First-principles data

We ran PBEsol on the band of the Hf-O stretch of O bonded to Hf (one mode per cell) at the reacting site after the step O-HfCl3* + O → O-HfOCl2* + Cl (earlier: HfCl4 binds at O-H and loses Cl as HCl) on hydroxylated α-cristobalite SiO₂(101) (single silanols, 4.9 OH/nm²) (A_cell = 1.6 nm²) (remark: the product may have lower forms) and found that its avg. bond length (stretching bonds) is 1.945 Å. When a Ga atom (bonded to 5 O; 3.36 Å from the defect) at an O vacancy (charge +2; the missing O was bonded to 2 In and 1 Ga; nearest metals Ga at 2.0 Å, In at 2.1 Å, In at 2.5 Å, In at 3.0 Å and In at 3.2 Å) in amorphous indium-gallium oxide (1:2 In:Ga) is calculated with r²SCAN (remark: such values missed their lab check; a learned potential made the glass), the ⁷¹Ga NMR quadrupolar coupling parameter C_Q is 25.2 MHz and the ηQ is 0.38. When substitutional lithium on the cadmium site (Li_Cd) in cubic cadmium(II) telluride is calculated with DD-RSH-CAM, the shortest Li–Te bond length, q = +1 is 2.61 Å, the lithium displacement from the lattice site in the +1 charge state is 0.68 Å, the shortest Li–Te bond length, q = -1 is 2.70 Å and the lithium displacement from the lattice site in the -1 charge state is 0.07 Å. We ran HISS on an As dangling bond (backed by one Al, one Ga and one In) with Se in place of the As near the interface of Al2O3 on As-terminated In0.5Ga0.5As(001) (1.1 Å into the In0.5Ga0.5As from interface 1, the upper As-terminated (001) face of In0.5Ga0.5As against Al2O3) (remark: one site in one model; not checked against measurements) and found that its passivation reaction energy (negative if exothermic) exchanging atoms with trigonal Se and grey As (Fermi level at mid-gap of In0.5Ga0.5As) is -1.08 eV.